Calculated properties

MgCd3S4 (R3m), -1.5% biaxial strain in the (10-10) plane | HISS | cell volume per atom: 24 Å³ per atom
SnGeSe4 (C2/m), +1.5% biaxial strain in the (100) plane | optB88-vdW | cell volume per atom: 26 Å³ per atom